DFT results

InGaAlAs3 in Cc, monoclinic
functional: MACE-MPA-0 (machine-learned potential)
lowest zone-center optical phonon frequency (negative if imaginary): 50.50 cm-1

B2CTe in I-42d, tetragonal
functional: evGW0@r²SCAN
computed energy band gap: 0.91 eV

KTaO3 in Pm-3m, +2.4% uniaxial strain along [001], other dimensions held
functional: r2SCAN meta-GGA
strain-induced change in total energy: 9.697 meV per atom
longitudinal stress in uniaxial tension (+) or compression (−): 9.767 GPa

ZrNi6Al in P4/mmm, tetragonal, +3% biaxial strain in the (110) plane
functional: r2SCAN meta-GGA
lattice parameter a: 3.680 Å
lattice parameter c: 7.285 Å
density ρ: 7.927 g cm⁻³
average nearest-neighbor distance ⟨dNN⟩: 2.517 Å
shortest Ni nearest-neighbour distance: 2.511 Å
largest Ni–ligand distance in the first coordination shell: 2.669 Å

Na2AgAs in Cmcm, orthorhombic, on the lattice of Na2AgSb
functional: HSE06 hybrid DFT
computed smallest direct gap: 1.246 eV

3R-MoSe2 in R3m, +0.5% uniaxial strain along [1-100]
functional: PET-MAD-S 1.6+D3(BJ) (machine-learned potential)
mean atomic volume: 20.6 A^3/atom

Sc2Co3Pt in R-3m
functional: HSE06 hybrid DFT
lowest zone-center optical phonon frequency (negative if imaginary): 114.3 cm-1

2H-SnS2 in P-3m1, trigonal, at 1.5 GPa
functional: r²SCAN+rVV10
mean atomic volume: 22.0 A^3/atom

PdPtS2 in I4122
functional: PET-OMAD-S (machine-learned potential)
GH: 23.58 GPa
polycrystalline Young's modulus (Hill): 66.33 GPa
largest normal-mode wavenumber at the simulation cell's Brillouin-zone center: 438.6 cm-1
E_mix (ref. PtS and PdS, both P42/mmc): -2.756 meV per atom
νH: 0.406

YRhC2 in Amm2, orthorhombic, +2% uniaxial strain along [010], other dimensions held
functional: DFT (PBEsol)
DOS near EF (about ±0.2 eV): 0.204 states/eV per atom
strain-induced change in total energy: 5.896 meV per atom
longitudinal stress in uniaxial tension (+) or compression (−): 7.167 GPa

Ga2Al2P3As in P3m1
functional: HISS
computed energy band gap: 2.18 eV

ordered PbZnSe1.5Te0.5 in Pm, monoclinic
functional: PET-OMAD-S (machine-learned potential)
lowest zone-center optical phonon frequency (negative if imaginary): 30.37 cm-1

palmierite-type Sr3V2O8, -3% biaxial strain in the (10-10) plane
functional: r2SCAN meta-GGA
remark: without LO-TO splitting
maximum zone-center phonon frequency (no LO-TO splitting): 936 cm-1

Hg2Zn4S3Se3 in P3m1, trigonal, +1% uniaxial strain along [0001]
functional: r2SCAN meta-GGA
strain-induced change in total energy: 0.688 meV per atom
longitudinal stress in uniaxial tension (+) or compression (−): 0.954 GPa

Mg5S3Se2 in Cm, +1.2% biaxial strain in the (001) plane
functional: PET-OMAD-S (machine-learned potential)
mean atomic volume: 24.1 A^3/atom

Ti3S5Se in P3m1
functional: HSE06+D3(BJ)
ΔHf: -1.39 eV atom⁻¹

CoNiGeSi3 in R3m, rhombohedral, +0.8% uniaxial strain along [0001]
functional: r2SCAN meta-GGA
computed energy band gap: 0.00 eV

HgI2 in Cmc21, at 0.5 GPa
functional: HSE06+D3
computed energy band gap: 2.99 eV
experiment: HgI2 (β, Cmc21) at ambient pressure: band gap 2.39 eV

ordered Si0.5Ge0.5Cl2 in Pmn2_1, orthorhombic, +3% biaxial strain in the (100) plane
functional: PET-OMat-S+D3(BJ) (machine-learned potential)
remark: without LO-TO splitting
maximum zone-center phonon frequency (no LO-TO splitting): 587 cm-1

Na2HfO3 in C2/c, monoclinic
functional: SevenNet-l3i5 (machine-learned potential)
lowest zone-center optical phonon frequency (negative if imaginary): 90.03 cm-1

Ag2GeS2Te in Imm2, orthorhombic
functional: r2SCAN meta-GGA
ΔHf: -0.24 eV atom⁻¹

LaNi3Cu2 in P6/mmm, hexagonal, +2.4% biaxial strain in the (0001) plane
functional: MS-B86bl
DOS near EF (about ±0.2 eV): 0.615 states/eV per atom

Cd4HgS3Te2 in R3m, +2.25% shear strain between [11-20] and [1-100]
functional: r2SCAN meta-GGA
remark: without LO-TO splitting
maximum zone-center phonon frequency (no LO-TO splitting): 284 cm-1

AgCu2Sn in I-4m2, tetragonal
functional: DFT-LDA
mean atomic volume: 14.9 A^3/atom